Calculated properties

| crystal | system | theory | remark | result |
|---|---|---|---|---|
| MgF2 (110) | reaction Mg(CH3COO)2* → Mg vacancy + Mg(CH3COO)2(g) at a top Mg atom (originally bonded to 5 F), cell area 1.58 nm² | r²SCAN+rVV10 | not checked against measurements; a state may be metastable | energy cost of releasing the etch product from the surface into the gas phase 5.64 eV |
| SiHCl3* dissociating into SiHCl2* and Cl* on Ru/Si-terminated RuSi (CsCl type) (110) precovered with 3.1 PF3 per square nanometre | A = 0.97 nm² | RPBE//rev-vdW-DF2 | not checked against measurements | reaction energy relative to isolated adsorbed species, without coadsorbate interactions 0.31 eV |